Calculated properties

Task: estimate the PET-MAD-S 1.6 (machine-learned potential) result for CoNiAl2 in Pmm2 (-0.5% uniaxial strain along [001]).
Answer: E_strain 0.145 meV atom⁻¹ and stress along the uniaxial loading direction (positive for tension) -0.812 GPa

Task: estimate the PET-OMAD-S (machine-learned potential) result for orthorhombic Li3Ag3Sn2 in No. 25 (ε_biax = +2% in the (001) plane, all other strains zero).
Answer: E_strain 6.205 meV atom⁻¹ and half-trace of the in-plane stress tensor (compression negative) 2.615 GPa

Q: What does DFT-PBEsol give for monoclinic ordered Sn0.5Ge0.5O2 in No. 14 (+1% biaxial strain parallel to (001))?
A: The E_strain is 1.907 meV atom⁻¹ and the half-trace of the in-plane stress tensor (compression negative) is 3.155 GPa.

Q: What does DFT-r2SCAN give for trigonal ordered Mg0.25Cd0.25Zn0.5O in No. 156 (+2.25% biaxial strain parallel to (0001))?
A: The E_strain is 6.770 meV atom⁻¹ and the half-trace of the in-plane stress tensor (compression negative) is 3.665 GPa.

Task: estimate the PET-OMAD-S (machine-learned potential) result for TiRh in P4/mmm (-2% biaxial strain in the (110) plane).
Answer: E_strain 8.006 meV atom⁻¹ and half-trace of the in-plane stress tensor (compression negative) -4.497 GPa

Q: What does MACE-MPA-0 (machine-learned potential) give for rhombohedral cadmium metagermanate in No. 167 (ε_biax = +2% in the (0001) plane, all other strains zero)?
A: The E_strain is 11.94 meV atom⁻¹ and the half-trace of the in-plane stress tensor (compression negative) is 8.445 GPa.

Q: What does DFT-PBEsol give for trigonal KAgBr2 in No. 164 (+0.75% biaxial strain parallel to (0001))?
A: The E_strain is 0.395 meV atom⁻¹ and the half-trace of the in-plane stress tensor (compression negative) is 0.335 GPa.

Task: estimate the SevenNet-0 (machine-learned potential) result for willemite-II silicon nitride (-0.5% biaxial strain parallel to (111)).
Answer: E_strain 0.902 meV atom⁻¹ and half-trace of the in-plane stress tensor (compression negative) -3.000 GPa

Q: What does r2SCAN+rVV10 give for Zn3GeO4 in R3m (+1.5% biaxial strain in the (0001) plane, other dimensions held)?
A: The E_strain is 5.236 meV atom⁻¹ and the half-trace of the in-plane stress tensor (compression negative) is 4.630 GPa.

Task: estimate the MACE-MPA-0 (machine-learned potential) result for monoclinic Ru2CoNiSi8 in No. 12 (+2% biaxial strain parallel to (001)).
Answer: E_strain 8.972 meV atom⁻¹ and half-trace of the in-plane stress tensor (compression negative) 5.135 GPa

Task: estimate the PET-OMat-S (machine-learned potential) result for tetragonal Nb2WMo2 in No. 139 (under uniaxial strain of -3% in the [100] direction).
Answer: E_strain 14.73 meV atom⁻¹ and stress along the uniaxial loading direction (positive for tension) -9.553 GPa

Q: What does DFT-PBEsol give for a 2D sheet of sodium hexachloroniobate (in-plane εxx = εyy = +3%) (remark: doubtful)?
A: The E_strain is 1.829 meV atom⁻¹.

Task: estimate the rSCAN result for PbSn4Te5 in I4/mmm (+1% uniaxial strain along [100]).
Answer: E_strain 0.607 meV atom⁻¹ and stress along the uniaxial loading direction (positive for tension) 0.567 GPa

Task: estimate the DFT-PBE result for trigonal Cd2ZnTe3 in No. 156 (ε_biax = -3.6% in the (0001) plane, all other strains zero).
Answer: E_strain 27.00 meV atom⁻¹ and half-trace of the in-plane stress tensor (compression negative) -3.635 GPa

Task: estimate the GFN1-xTB (tight binding) result for rhombohedral gallium(III) phosphide in No. 166 (-2.4% biaxial strain parallel to (10-10)).
Answer: E_strain 11.33 meV atom⁻¹ and half-trace of the in-plane stress tensor (compression negative) -3.301 GPa

Task: estimate the PET-OMat-S+D3(BJ) (machine-learned potential) result for orthorhombic ordered Ca3AsCl1.5Br1.5 in No. 47 (ε_biax = -4.5% in the (001) plane, all other strains zero).
Answer: E_strain 44.31 meV atom⁻¹ and half-trace of the in-plane stress tensor (compression negative) -6.508 GPa

Q: What does PET-MAD-S 1.6 (machine-learned potential) give for monoclinic ordered Hf0.5Zr1.5CN in No. 8 (+1.5% biaxial strain parallel to (100))?
A: The E_strain is 7.804 meV atom⁻¹ and the half-trace of the in-plane stress tensor (compression negative) is 6.601 GPa.

Task: estimate the WC result for trigonal ordered Mg0.5Zn0.5O in No. 156 (-2.25% biaxial strain parallel to (0001)).
Answer: E_strain 8.530 meV atom⁻¹ and half-trace of the in-plane stress tensor (compression negative) -4.778 GPa

Task: estimate the MACE-MPA-0+D3(BJ) (machine-learned potential) result for rhombohedral InAlO3 in No. 155 (-1.2% biaxial strain parallel to (10-10)).
Answer: E_strain 3.069 meV atom⁻¹ and half-trace of the in-plane stress tensor (compression negative) -3.886 GPa

Task: estimate the PBE+D3(BJ) result for orthorhombic bismuth triselenide in No. 62 (-1% biaxial strain parallel to (100)).
Answer: E_strain 1.405 meV atom⁻¹ and half-trace of the in-plane stress tensor (compression negative) -0.829 GPa

Q: What does SevenNet-l3i5 (machine-learned potential) give for tetragonal ZrNbN2 in No. 123 (-1.2% biaxial strain parallel to (110))?
A: The E_strain is 5.937 meV atom⁻¹ and the half-trace of the in-plane stress tensor (compression negative) is -6.983 GPa.

Q: What does DFT-PBE give for hexagonal delafossite copper scandium oxide (ε_biax = -3% in the (0001) plane, all other strains zero)?
A: The E_strain is 22.13 meV atom⁻¹ and the half-trace of the in-plane stress tensor (compression negative) is -9.185 GPa.

Q: What does r2SCAN+D3(BJ) give for defect chalcopyrite cadmium gallium telluride in No. 82 (+2.4% biaxial strain parallel to (001))?
A: The E_strain is 4.000 meV atom⁻¹ and the half-trace of the in-plane stress tensor (compression negative) is 0.807 GPa.

Task: estimate the CHGNet 0.3.0 (machine-learned potential) result for HfZrTiSiO8 in I-4m2 (+1.6% biaxial strain in the (001) plane).
Answer: E_strain 5.395 meV atom⁻¹ and half-trace of the in-plane stress tensor (compression negative) 4.417 GPa

Task: estimate the MACE-MPA-0 (machine-learned potential) result for L10 PtPd in P4/mmm (-0.5% biaxial strain in the (001) plane).
Answer: E_strain 0.491 meV atom⁻¹ and half-trace of the in-plane stress tensor (compression negative) -1.028 GPa

Q: What does DFT-PBE give for a 2D sheet of ScSbSe2Te (in-plane εxx = εyy = +0.5%)?
A: The E_strain is 0.288 meV atom⁻¹ and the mean in-plane stress (σxx + σyy)/2 (negative in compression) is 0.432 N/m.

Task: estimate the DFT (LDA) result for a 2D sheet of CdSn3O4 (in-plane uniaxial ε = +1%, ⊥ shortest lattice translation).
Answer: E_strain 0.826 meV atom⁻¹ and uniaxial stress as force per unit width (positive for tension) 0.663 N/m

Task: estimate the SevenNet-l3i5 (machine-learned potential) result for orthorhombic Ti4CoAl7 in No. 44 (-1.5% biaxial strain parallel to (001)).
Answer: E_strain 2.701 meV atom⁻¹ and half-trace of the in-plane stress tensor (compression negative) -1.942 GPa

Task: estimate the PET-OMat-S (machine-learned potential) result for tetragonal ordered SrZr0.5Ti0.5O3 in No. 87 (-1.5% biaxial strain parallel to (110)).
Answer: E_strain 6.644 meV atom⁻¹ and half-trace of the in-plane stress tensor (compression negative) -5.506 GPa

Task: estimate the PET-OMAD-S (machine-learned potential) result for tetragonal NbV4Si3 in No. 140 (ε_biax = +3.6% in the (001) plane, all other strains zero).
Answer: E_strain 47.03 meV atom⁻¹ and half-trace of the in-plane stress tensor (compression negative) 14.33 GPa

Task: estimate the PET-OMat-S (machine-learned potential) result for CuZr in Pm-3m (+1% uniaxial strain along [110]).
Answer: E_strain 0.354 meV atom⁻¹ and stress along the uniaxial loading direction (positive for tension) 0.637 GPa

Task: estimate the PW91 result for hexagonal Sc2Zn2CP2 in No. 187 (ε_biax = -3.6% in the (0001) plane, all other strains zero) (remark: doubtful: it includes the strain energy of another functional's geometry).
Answer: E_strain 33.50 meV atom⁻¹